Computed values

Formula  System  Method  Distance from the Au atom to its nearest neighbour, Ge (charge +1) [Å]  Displacement of the Au atom from the lattice site (charge +1) [Å]  Distance from the Au atom to its nearest neighbour, Ge (charge 0) [Å]  Displacement of the Au atom from the lattice site (charge 0) [Å]  Distance from the Au atom to its nearest neighbour, Ge (charge -1) [Å]  Displacement of the Au atom from the lattice site (charge -1) [Å]
zinc-blende GeSi  Au_Si defect  DFT-HSE06  2.45  0.15  2.43  0.12  2.42  0.07